Compound; Symmetry; System; Functional; Remark; Result
Al(C2H5)3 adsorbed at 8.8 Cl nm⁻² precoverage on the Al-terminated γ-TiAl(110) surface; -; surface cell area 1.37 nm²; rev-vdW-DF2; "the surface itself rearranges; the layer rearranges into a lower form than its reference; an adsorbed state may be short-lived; the search may have missed a lower arrangement of the layer; may include a further rebuilding of the surface; the layer is metastable"; "maximum Al–C bond distance in the adsorbate 2.00 Å; adsorbate C–C bond length 1.54 Å"
Mg3CdTe4; P-43m; Mg-site P, alloy with ordered site occupancies, growth conditions best suited to forming the defect, μ_P − μ_P(elemental) = -0.01 eV, μ_Mg − μ_Mg(elemental) = -1.96 eV; r2SCAN+rVV10 with HSE06 band edges; not checked against measurements; formation energy (EF = Eg/2) 2.16 eV
clean aluminum (111) surface; -; ordered monolayer of the phosphonic acid C12H27O3P (R-PO(OH)2 → RPO3* + H2, R = dodecyl), 4.15 molecules/nm², 2 per cell; BEEF-vdW on rev-vdW-DF2 geometries; "this kind of calculation missed its lab check; such changes were mostly too negative; a thicker slab binds a little more weakly"; work function shift relative to the uncoated surface -1.00 eV
Si2N2O; Cmc21; N on O's site next to N on O's site, in its lowest form at each charge; r2SCAN meta-GGA; not checked against measurements; "defect relaxation volume for q = 0 10.8 Å^3; strain derivative of the formation energy in charge state 0 under tensile biaxial strain in the (001) plane -181 meV/%; slope of defect formation energy vs. axial tensile strain, uniaxial stress in the [100] direction, q = 0 -27 meV/%"
β-Si3N4(0001) (NH2: 6.0 nm⁻², NH: 6.0 nm⁻²); -; gain peak (mostly the umbrella of CH3 bonded to Si) in the infrared difference spectrum (after less before, reacting groups only, field normal to the surface, 20 cm-1 line width) of the step N-H* + SiMe3(NMe2) → N-SiMe2(NMe2)* + CH4, cell area 1.5 nm²; r2SCAN+rVV10; "such values missed their lab check in r2SCAN+rVV10; the product may have lower forms"; harmonic vibrational wavenumber ν̃ 1257 cm-1
pristine Ru(0001); -; "band of the C-C stretch of CH bonded to two C and Ru (mixed with the bend of CH bonded to two C and Ru; the 5th highest in wavenumber of 5 such; one mode per cell) at the reacting site after the step RuCp2 → Ru(C5H5)* + C5H5*, cell area 1.0 nm²"; r2SCAN+rVV10; "not checked against measurements; the product may have lower forms"; IR intensity per cell with the field normal to the surface 0.0 km/mol
wurtzite gallium nitride; P6_3mc; N-site As adjacent to Ga-site Mn, charge +2, spin 1, about C3v symmetry, nucleus: Mn with 3 N at 1.80 to 1.81 Å and 1 As at 2.23 Å, part of the defect and with the most spin; DD-PBE0 on HSE06 geometries; -; spin density integrated over the atom's Voronoi cell 2.281 electrons
gas-phase ligand exchange Ti(CH3)Cl3 + Al(N(CH3)2)3 → Ti(N(CH3)2)Cl3 + Al(N(CH3)2)2(CH3); -; -; PW6B95-D3(BJ)//ωB97X-D3(BJ); not checked against measurements; ΔHr(T = 298 K) -47.0 kJ/mol
wurtzite zinc oxide; -; Zn-site Cu adjacent to Zn-site Na, charge 0, spin 1, about Cs symmetry, nucleus: Cu with 4 O at 1.84 to 1.93 Å, part of the defect and with the most spin; r2SCAN on HSE06 geometries; "transition-metal guests' couplings missed their lab check; much of the isotropic part may be the PAW potential's error; the orbital term is left out, and may be large"; ⁶³Cu isotropic hyperfine constant -191 MHz
reaction of the F⁻ anion with Si(GeH3)(OH)2–GeH3 (model compound for SiGe) that cleaves the Si–Ge linkage in water; -; 1 M etchant, no further explicit water, associative path; DLPNO-CCSD(T)/CBS//B3LYP-D4 plus ωB97M-V/SMD solvation; "this method missed its lab check; with so few waters the barrier may be far off; ωB97M-V's barriers for Ge and SiGe are far above those from measured etch rates"; "Gibbs energy of activation at 25 °C taken as the largest increase from the reactants or any preceding minimum 21.9 kJ/mol; log10 of the Eyring rate constant per bond (s⁻¹) at 25 °C and 1 M etchant 8.9"
α-Al2O3; R-3c; Hf on Al's site next to interstitial H, charge +1, spin 1/2, about C1 symmetry, nucleus: Al with 6 O at 1.84 to 2.01 Å, 3.49 Å from the atom with the most spin; r2SCAN on HSE06 geometries; this charge is never the stable one; "²⁷Al quadrupolar coupling constant 2.80 MHz; spin density integrated over the atom's Voronoi cell 0.004 electrons"
substitutional Cl on the O site in amorphous In-Zn-O (In:Zn = 1:1); -; -; HSE06 (relaxed in HSE06); "a learned potential made the glass; not checked against measurements; the sites that gave a value needn't be typical; some of the neutral vacancies are shallow in r2SCAN, and may ionise in a larger cell"; standard deviation over sites of the Fermi level, counted upwards from the conduction band minimum, at which the ion takes two electrons and parts into a neutral O vacancy and a distant ion (charge +1) 0.19 eV
the aqueous cleavage of the Ge-O bond of Ge(SiH3)3-OH (a cluster model of SiGe) by HF2⁻; -; 3 further explicit waters, etchant at 1 mol/L, associative path; PBE0-D3(BJ)/SMD//B3LYP-D4; "this method missed its lab check; no saddle was found, so a constrained structure stands in for it"; Gibbs free energy of TS2 (Ge–O bond cleavage) relative to the separated reactants at 25 °C 39.6 kJ/mol
wurtzite aluminum nitride; P6_3mc; N-site C adjacent to Al-site Ti, charge +1, spin 1/2, about C3v symmetry, nucleus: Al with 4 N at 1.89 to 1.90 Å, 2.97 Å from the atom with the most spin; HSE06 hybrid DFT; -; "²⁷Al quadrupolar coupling constant 1.43 MHz; asymmetry of the EFG tensor 0.00; spin density integrated over the atom's Voronoi cell -0.002 electrons; PAW-sphere s spin population of the atom 0.001 electrons; l = 1 component of the spin population in the atom's PAW sphere -0.002 electrons; Nd↑ − Nd↓ in the atom's PAW sphere -0.001 electrons"
Nb(110) + 1.1 I/nm² (adsorbed on the bare surface); -; reaction I(g) → I(surface), 0.92 nm² surface cell; RPBE//r2SCAN+rVV10; r2SCAN+rVV10 missed its lab check; mean reaction energy between zero coverage and this coverage -3.43 eV
Al(hfac) adsorbed on Rh(100); -; hfac: hexafluoroacetylacetonate; optB88-vdW//rev-vdW-DF2; the same calculation in rev-vdW-DF2 missed its lab check; reaction energy of formation from solid aluminum and the gases H2O, CH4, HF and H2 5.33 eV
polar orthorhombic Hf0.5Zr0.5O2(111) thin film (space group Pca2_1) with rhodium (111) top and bottom electrodes shorted together; -; 6 cation planes thick, ordered alloy, fcc Rh strained to fit the film, abrupt single-domain model, polarization counted from cubic fluorite, with 1/2 N added for each outermost cation at its top interface, polarized away from the top interface; LDA on r2SCAN+rVV10 geometries; the same calculation in HSE06 missed its lab check; "electron barrier height for polarization directed away from the interface 2.29 eV; electron barrier Φe at the interface with positive bound polarization charge 1.85 eV; p-type SBH (polarization away from the interface) 1.68 eV; depth of the valence-band maximum below the electrode Fermi level (P toward the interface) 2.12 eV"
Si0.5Ge0.5(100) with each dimer bearing OH at its Si end and H at its Ge end, on alternating sides from dimer to dimer along the row; -; "band of the Si-O stretch of OH bonded to Si (mixed with the bend of OH bonded to Si; motion of the slab's own bonds; the higher in wavenumber of 2 such; 2 modes per cell) at the reacting site before the step O-H* + MoO2Cl2 → O-MoO2Cl* + HCl, cell area 1.2 nm²"; r2SCAN+rVV10; one random arrangement of the alloy; ω_harm (intensity-weighted mean) 886 cm-1
the reaction Ti(CH3)Cl3* → Ti(CH3)Cl2* + Cl* on Si-terminated C54-TiSi2(111) precovered with 3.7 N(CH3)2 per nm²; -; 1.36 nm² cell; RPBE//rev-vdW-DF2; "the barrier may be far too high, as the path may not begin at the reactant's lowest pose; the saddle has no imaginary mode on a rigid slab; the surface itself rearranges; the layer rearranges into a higher form than its reference, and a lower one may exist"; "forward activation barrier from the adsorbed reactant 3.29 eV; transition-state energy relative to the gas-phase reactant 3.36 eV"
cubic yttria; Ia-3; Y-site Sc, charge +1, spin 1/2, on the Y site with 6 O at a mean 2.28 Å, about C1 symmetry, nucleus: O with 4 Y at 2.23 to 2.34 Å, 3.06 Å from the atom with the most spin; r2SCAN on HSE06 geometries; -; "¹⁷O CQ 0.84 MHz; spin density integrated over the atom's Voronoi cell 0.029 electrons"
amorphous In-Ga-Zn-O (In:Ga:Zn = 2:3:1); -; "H atom (neighbours Ga at 1.62 Å (which has 3 O), Ga at 1.98 Å (4 O); nearest O at 2.58 and 2.62 Å) at an O vacancy holding one H (charge 0; as H on metal; the missing O was bonded to 1 In and 2 Ga; nearest metals Ga at 1.8 Å, Ga at 2.0 Å, In at 2.5 Å, In at 2.6 Å and Ga at 3.5 Å)"; LAK on r2SCAN geometries; "a learned potential made the glass; it may ionize in a larger cell; this form is never the stable one in HSE06"; integrated s spin density within the atom's PAW sphere 0.004 electrons
O dangling bond (backed by one Si) with added F near the interface of SiO2 on Si(001); -; 4.0 Å deep in a-SiO2, measured from interface 1; HSE06 hybrid DFT; "one site in one model; a lower structure may be missing; the passivant doesn't stay bonded at the defect; the defect moves or rebonds away from this site; this method missed its lab check"; trap energy ET − EV for the -1/-2 transition, referenced to the Si valence band 0.55 eV
pristine Cu2O(111); -; "C atom (in C2H5; bonded to 3 H and C) of reacted ZnEt2 (split into C2H5Zn (on Cu and O) and C2H5O (with O from the slab, with no bond to the surface)), θ = 0.81 nm⁻²"; HSE06 ΔSCF on r2SCAN+rVV10 geometries; "not checked against measurements; another termination may be more stable; the surface is metastable, as it has a lower form; includes a rearrangement of the slab; other products may be lower"; core-level C 1s binding-energy shift relative to C bonded to 3 H and C in gaseous ZnEt2 0.10 eV
p(2×2)-O/Ir(111) (0.25 ML, fcc hollow); -; N atom (bonded to H, and to 3 Ir of the surface) of intact adsorbed NH, θ = 0.98 nm⁻²; r2SCAN ΔSCF on r2SCAN+rVV10 geometries; not checked against measurements; "N 1s BE shift from N with 3 bonded H neighbors in NH3 vapor (WF of the adsorbate-free surface added) -1.79 eV; initial-state N 1s binding energy shift (vs. N bound to 3 H in gaseous NH3, work function of the adsorbate-free surface added) 3.72 eV; final-state (FS) term of the N 1s CLS (ref. N bound to 3 H in NH3 gas, adsorbate-free surface WF added) -5.51 eV"
amorphous indium-gallium oxide (2:1 In:Ga); -; "O atom (bonded to 1 In and 2 Ga; 2.76 Å from the defect) at an O vacancy holding one H (charge -1; as H on metal; the missing O was bonded to 1 In and 2 Ga; nearest metals In at 1.7 Å, Ga at 1.9 Å, Ga at 2.4 Å, In at 3.2 Å and Ga at 3.4 Å)"; r2SCAN meta-GGA; "not checked against measurements; a learned potential made the glass; it may ionize in a larger cell; metals trap two of the electrons, and in HSE06 such forms are almost never as stable as charge +1; without the cell's charged background, about 0.2 eV higher per unit of positive charge; with the core hole its sign may differ"; "initial-state O 1s core-level shift (CLS) from the mean O binding energy in the defect-free film -0.17 eV; initial-state chemical shift of the O 1s XPS binding energy from the same atom's defect-free value 0.34 eV"
bilayer of α-In2Se3-type In2Te3 (fourfold side down) sliding from AbBcA BcCaB to AbBcA CaAbC stacking; -; stacking listed bottom to top, anions in uppercase; r2SCAN+rVV10; not checked against measurements; unsigned potential step across a free-standing α-In2Se3-type In2Te3 layer on this lattice 1.005 V
hydroxylated α-quartz SiO2(0001) with 9.7 geminal Si–OH per nm²; -; "band of the O-H stretch of hydrogen-bonded OH bonded to Si (the higher in wavenumber of 2 such; one mode per cell) at the reacting site before the step O-H* + SiMe3(NMe2) → O-SiMe3* + HNMe2, cell area 1.4 nm²"; r2SCAN+rVV10; -; "mean internuclear distance r of the bonds taking part in the stretch 0.975 Å; Cartesian force constant of the bonded pair projected onto the bond axis 44.0 eV/Å²; H-bond length d(H···O) 2.03 Å"
hydroxyl-covered m-HfO2(-111) with terminal OH at 2.3/nm², bridging OH at 2.3/nm² and H2O at 2.3/nm²; -; "C atom (in C4F5; bonded to 2 F and C) of reacted hexafluorobutadiene (split into F (on Hf) and C4F5 (on O)), θ = 0.76 nm⁻²"; PBEsol ΔSCF on r2SCAN+rVV10 geometries; "not checked against measurements; other products may be lower; less sure, as electrons probably drifted into a level that the hole pulls down"; C 1s binding energy minus that of C bonded to 2 F and C in gaseous C4F6 -2.06 eV
perovskite BaZrO3 with 1 Ba replaced by Mg in a supercell of 8 formula units; -; stress-free, space group Amm2; r2SCAN+rVV10; not checked against measurements; "effective CN of Mg atoms 5; maximum deviation of magnesium from its ideal crystallographic position 1.16 Å; mean zirconium–ligand distance 2.102 Å; shortest Zr bond length 2.034 Å; effective CN of Zr atoms 5.9; maximum deviation of zirconium from its ideal crystallographic position 0.14 Å"
second transition state in the aqueous cleavage of the Si-O bond of Si(OSiH3)3-OH (a cluster model of SiO2) by HO2⁻ (keeping its O-O bond); -; "3 further explicit waters, etchant at 1 mol/L, associative path; at this point: H transfer"; ωB97M-V/SMD//B3LYP-D4; -; "WBI of the Si–O bond to the leaving group 0.39; IAO charge on the central Si atom 1.85 e; IAO-derived partial atomic charge on the O being displaced -0.75 e"
MoCp(CO)2(NO) adsorbed on Mo(110) precovered with 4.6 NH per nm²; -; surface cell area 1.75 nm²; RPBE//rev-vdW-DF2; "the same calculation in rev-vdW-DF2 missed its lab check on clean surfaces; an adsorbed state may be short-lived; it may split as it lands"; E_ads − E_ads(clean surface), positive if weaker 0.93 eV
amorphous In-Ga-Zn-O (In:Ga:Zn = 1:1:2); -; "In atom (neighbours O at 2.07, 2.12, 2.12, 2.18 and 2.18 Å; nearest metal Zn at 2.91 Å; 4.66 Å from the defect) at an O vacancy with one H 3.4 Å away (charge 0; as H on metal; the missing O was bonded to 1 Ga and 3 Zn; the metals nearest to the vacant site are Zn at 1.8 Å, Ga at 1.8 Å, Zn at 2.9 Å, Zn at 3.4 Å and Zn at 3.4 Å)"; r2SCAN meta-GGA; "a learned potential made the glass; this form is never the stable one in HSE06"; "integrated s spin density within the atom's PAW sphere 0.002 electrons; p contribution to the atom's net spin in its projector augmented-wave (PAW) sphere 0.001 electrons; atomic d spin population ρd within the PAW radius 0.001 electrons"